Simulation summary

| Formula | Symmetry | Case | Method | Remark | Result | observed |
|---|---|---|---|---|---|---|
| rock-salt RbBr | Fm-3m | - | r2SCAN | - | hole mass (harmonic mean over directions) 1.530 m_e | - |
| cristobalite-type boron arsenate | - | - | PBEsol | doubtful | hole mass (harmonic mean over directions) 2.176 m_e | - |
| B2PSb | No. 115 | at a pressure of 6 GPa | LDA | - | hole mass (harmonic mean over directions) 0.244 m_e | - |
| zincblende beryllium selenide | - | -1.5% biaxial strain parallel to (001) | PBE | - | hole mass (harmonic mean over directions) 0.354 m_e | - |
| calcite CaCO3 | R-3c | +3% uniaxial strain along [0001] | PBEsol | - | hole mass (harmonic mean over directions) 2.452 m_e; energy relative to the unstrained cell 1.560 meV/atom; uniaxial stress, positive in tension 1.626 GPa | - |
| InAl2P3 | No. 119 | fixed InAl2As3 cell | PBEsol | - | hole mass (harmonic mean over directions) 0.236 m_e | - |
| rocksalt calcium sulphide | - | at a pressure of 4 GPa | PW91 | - | hole mass (harmonic mean over directions) 0.470 m_e | - |
| zincblende cadmium(II) sulfide | - | at a pressure of 6 GPa | PBEsol | - | hole mass (harmonic mean over directions) 0.283 m_e; shear modulus (Hill average) 12.51 GPa; Young's modulus (Hill average) 35.83 GPa; elastic constant C11 96.32 GPa; elastic constant C12 84.13 GPa | CdS (P63mc) at ambient pressure: hole mass 0.8 m_e (300 K); CdS (hexagonal, P63mc) at ambient pressure: shear modulus 15 GPa (polycrystal, 293 K), Young's modulus 42 GPa (293 K, polycrystal average from single-crystal data) |
| KO3Br | R3m | +3.6% biaxial strain in the (0001) plane, other dimensions held | GLLB-SC | - | hole mass (harmonic mean over directions) 1.841 m_e | - |
| zincblende gallium(III) arsenide | - | - | r2SCAN+rVV10 | - | hole mass (harmonic mean over directions) 0.120 m_e | hole mass 0.45 m_e (valence band mass) |
| BaCdF4 | P4/mmm | - | GLLB-SC | doubtful | hole mass (harmonic mean over directions) 2.042 m_e | - |
| sodium azide | No. 166 | - | r2SCAN | - | hole mass (harmonic mean over directions) 2.215 m_e | - |